Computed values

crystal	case	theory	shortest Mn–Ir interatomic distance involving the solute [Å]	Mn solute charge from Bader analysis [e]	local magnetic moment of the Mn solute from Hirshfeld analysis [Bohr magnetons]	Voronoi volume of the Mn solute [Å^3]
Mn at the fcc Ir Σ9 (114)[1$\bar{1}$0] symmetric tilt GB	most energetically favourable site, 1 impurity atom per 1.25 nm²	r2SCAN	2.66	1.06	3.83	16.2